Computed values

Co4 Mo1 Pt1 [F-43m, cubic] by GGA-PBEsol => formation energy per atom -0.05 eV/atom
Ag1 Ce2 Cu1 O2 S2 [P21/m, monoclinic], (2+2) SL by GGA-PBEsol => formation energy per atom -1.95 eV/atom
Al2 Cd1 Ti1 [P4/mmm, tetragonal] by rev-vdW-DF2 => formation energy per atom -0.24 eV/atom
Al1 Cu2 In1 V2 [P4mm, tetragonal], (1+1) SL by optB88-vdW (remark: doubtful: it includes the strain energy of another functional's geometry) => formation energy per atom -0.04 eV/atom